First-principles data

formation of RhH(CH3)Cl(CO)2 from RhCl(CO)2 and CH4 by gas-phase oxidative addition / ωB97X-D3(BJ) / charge on the rhodium centre in the product by Hirshfeld partitioning: 0.35 e